Computed values

Calculations on a (11-20) slab of rhombohedral sodium chromium selenide (NaCrSe2) (space group R3m, #160) (7.4 Å film) with hybrid DFT (HSE06) yield an ionization potential of 5.1 eV. With BEEF-vdW, we obtain for V_Te⁰ (site 4 of 4) in a sheet of Ga6Te4SeS (60-atom cell) (remark: doubtful) an ionization potential of 5.6 eV.